With r2SCAN+rVV10 with HSE06 band edges, we obtain for Cmcm ZrSi2(001) on R-3c In5Cl9(01-12) (remark: this method failed a lab check: a barrier's change between two metals on one substrate) a Schottky barrier height for electrons of 1.11 eV and a Schottky barrier height for holes of 2.57 eV.